Simulation summary

model W native-oxide surface (amorphous WO3, 4.1 OH sites/nm²) with respect to amorphous SiO2 (4.1 OH sites/nm²), initial uptake of MoOCl4 with no inhibitor, precursor supplied at 10 Pa by transition-state theory on rev-vdW-DF2//r²SCAN+rVV10 (no better than guessing on published processes) (remark: this method missed its lab check on sticking probabilities; first steps on ideal surfaces, not a film's selectivity; one patch of a glass that a learned potential made; the slab has a lower form; this approach missed its lab check on selectivity; uptake on oxidised W may be too low) => orders of magnitude in uptake-rate ratio, oxidized W over SiO2, at 250 °C -1.4, orders of magnitude in uptake-rate ratio, oxidized W over SiO2, at 400 °C -0.9, orders of magnitude in uptake-rate ratio, oxidized W over SiO2, at 550 °C -0.5